First-principles data

| crystal | case | functional | remark | result |
|---|---|---|---|---|
| triply charged cation [Au(C2H7NO)(H2O)3]³⁺ in water | square planar, singlet, ligand bound by 1 amine N, protonated at alcohol O; ligand, in any protonation state: ethanolamine | B3LYP-D4/C-PCM with 12 explicit outer waters | - | mean bond length from Au to the ligand's amine N 2.031 Å; mean bond length from Au to water 2.021 Å; number of hydrogen bonds donated to the outer waters 8; number of hydrogen bonds accepted from the outer waters 0.00 |
| aqueous [Au(C2H5NO2)(OH)(H2O)2]²⁺ ion | square planar, singlet, ligand bound by 1 amine N, protonated at carboxyl O; ligand, in any protonation state: glycinate | B3LYP-D4/C-PCM with 12 explicit outer waters | a structure keeps a stray imaginary mode | mean bond length from Au to the ligand's amine N 2.037 Å; mean bond length from Au to hydroxide 1.971 Å; mean bond length from Au to water 2.035 Å; number of hydrogen bonds donated to the outer waters 6; number of hydrogen bonds accepted from the outer waters 3 |